We ran harmonic transition-state theory on RPBE//rev-vdW-DF2 on the reaction Rh(C2H4)2(acac)* → Rh(CH3C(O)CHC(CH2)O)(C2H4)2* + H* on Rh(111) precovered with 6.4 CH3 per nm² (1.57 nm² cell, acac: acetylacetonate) (remark: the barrier may be too high, as the path starts above the reactants' lowest state; may be too fast, as any rise to the separated fragments isn't counted; the reactant is unbound in this method, so this means little) and found that its decadic logarithm of the forward rate coefficient in s⁻¹ at 200 °C is -16.9, its decadic logarithm of the forward rate coefficient in s⁻¹ at 300 °C is -12.1 and its decadic logarithm of the forward rate coefficient in s⁻¹ at 400 °C is -8.7.

We ran rev-vdW-DF2//r2SCAN+rVV10 on the etch step *Ga + *AsH + HF(g) + NH3(g) → *Ga-F + *AsH-H + NH3(g) (HF splitting its H-F bond over Ga and AsH, with NH3 as the proton's relay) on (110) surface of GaAs capped with one OH on each top-layer Ga and one H on each top-layer As (1.35 nm² cell) (remark: not checked against measurements; the surface is metastable, as it has a lower form) and found that its energy barrier referenced to an intermediate is 1.91 eV and its energy of the transition state relative to the isolated reactants is 0.37 eV.

We ran DD-r2SCAN on a defect pair of a zinc atom occupying an aluminum lattice site and a germanium atom occupying an aluminum lattice site in wurtzite aluminium nitride (in its lowest form at each charge) (remark: not checked against measurements) and found that its Ω_rel for q = +1 with E_F at the valence-band maximum is 4.6 Å3, its defect relaxation volume in charge state +1 at E_F = E_CBM is 11.6 Å3, its linear strain dependence of the formation energy under in-plane biaxial tension on (001), defect charge +1, Fermi level pinned at the valence band edge is -27 meV/%, its lowest slope of formation energy vs. tensile strain among defect orientations, uniaxial stress along [100], charge +1, Fermi level at the valence band maximum is -12 meV/% and its formation energy change per unit tensile strain under [100] uniaxial stress, highest value over orientations, q = +1, E_F at the valence band maximum is -8 meV/%.

We ran r2SCAN+rVV10 on the reaction SiCl2* → SiCl* + Cl* (decomposition of an adsorbed fragment; the group's Cl moves to a surface Ge atom that is two bonds from its site) bridging the two atoms of one dimer (Ge and Ge) on otherwise clean germanium (001)-(2×1) surface (2.56 nm² cell) (remark: not checked against measurements) and found that its reaction energy, E(products) − E(reactants) is 0.32 eV.

When polar orthorhombic (Pca21) HfO2 with Y on 12.5% of the cation sites and compensating vacancies on 3.12% of the O sites ((111) film at +2% biaxial strain, one quasi-random Hf28Y4O62 cell, uniform polarization reversal with oxygen crossing the cation planes, through Pbcm) is calculated with r2SCAN+rVV10 (remark: not checked against measurements), the energy barrier for polarization reversal is 196.4 meV per formula unit, the E_reversed − E_initial (dopants fixed in place) is 20.1 meV per formula unit, the P_sp (half the switching charge along c) is 72.9 μC/cm² and the spontaneous polarisation normal to the film surface, P_s,⊥ is 41.2 μC/cm².

When GaAlAs2 (P-4m2) with S on 1.56% of the As sites (3.4×10²⁰ cm⁻³) (ordered alloy, periodic array of neutral dopants, at the undoped r2SCAN lattice, no spin-orbit coupling) is calculated with LAK on r2SCAN geometries (remark: not checked against measurements; the sampled k-points may miss some valleys), the Fermi energy measured from the bottom of the conduction band in the dopant-free host with as many added electrons and a uniform neutralizing background is 0.313 eV.

When the reaction Ru(acac)2(CO)2* → Ru(acac)(CO)2* + acac* on Al-terminated RuAl(100) precovered with 11.2 H per nm² (1.61 nm² cell, acac: acetylacetonate) is calculated with r2SCAN+rVV10//rev-vdW-DF2 (remark: the same calculation in rev-vdW-DF2 missed its lab check on clean surfaces' barriers; the saddle is mainly another motion than the bond's breaking), the reaction barrier measured from the adsorbed reactant is 0.71 eV.

When Cu on Si's site in 3C-SiC (F-43m) (3C polytype, charge +1, spin 1, about C3v symmetry, nucleus: Si with 4 C at 1.87 to 1.89 Å, 3.11 Å from the atom with the most spin, mean of 6 alike) is calculated with HSE (remark: the isotropic part lacks core polarization), the weakest principal silicon-29 hyperfine coupling is 5.76 MHz, the intermediate-magnitude principal value of the ²⁹Si hyperfine tensor is 7.71 MHz and the ²⁹Si HF tensor principal value A_ii (largest in magnitude) is 8.19 MHz.

We ran PBEsol on r2SCAN+rVV10 geometries on a ferroelectric Pca2_1 ZrO2(001) film sandwiched between W(110) electrodes under short-circuit conditions (8 cation planes thick, bcc W strained to fit the film, abrupt single-domain model, polarization counted from cubic fluorite, with 1/2 O added for each outermost cation at its top interface, at the top electrode) (remark: the same calculation in r2SCAN+rVV10 missed its lab check; includes any change in the interface's bonding) and found that its change in electron barrier height on polarisation reversal (pointing away from the electrode minus towards it) is 0.21 eV.

When the band of the rock of CH3 bonded to Si (mixed with the antisymmetric Si-C stretch of CH3 bonded to Si; motion of the slab's own bonds; the 3rd highest in wavenumber of 3 such; 2 modes per cell) at the reacting site before the step O-SiMe3* + SiH2Cl2 → O-SiH2Cl* + SiMe3Cl (earlier: SiMe3(NMe2) binds at O-H and loses NMe2 as HNMe2) on α-cristobalite SiO2(101) with 4.9 single silanols per nm² (1.6 nm² cell) is calculated with r2SCAN+rVV10 (remark: such values missed their lab check in r2SCAN+rVV10; less sure, as it couples to atoms that were held), the mean harmonic wavenumber weighted by IR intensity is 665 cm⁻¹ and the harmonic vibrational frequency upon H-to-D isotopic substitution is 501 cm⁻¹.

We ran HSE06 on r2SCAN geometries on a Zn atom (bonded to 4 O; 3.99 Å from the defect) at interstitial H (charge -1; as H on metal; nearest metals Zn at 1.6 Å, Zn at 1.6 Å, In at 2.9 Å, In at 2.9 Å and In at 3.2 Å) in amorphous In-Zn-O with In:Zn = 1:1 (remark: such values missed their lab check; a learned potential made the glass; usually not the lowest form at this charge; includes a lasting rearrangement of the glass) and found that its electric quadrupole interaction constant C_Q(⁶⁷Zn) is 25.1 MHz.

We ran one-shot HSE06 on r2SCAN+rVV10 orbitals and geometries on a freestanding (011)-oriented ZrO2 thin film 8 cation layers thick, cut from the ferroelectric orthorhombic Pca2_1 phase (polar axis c, with 1 × (F⁻ added on the positive face and O replaced by F on the negative face) per 38 Å² cell) (remark: not checked against measurements; the bare film is only metastable) and found that its surface charge-pair formation energy E_f with respect to the clean film (per pair, HF in, H2O out, favorable if negative) is -3.539 eV and its ΔIP vs. bare film (bulk VBM reference, mean of both surfaces) is 1.32 eV.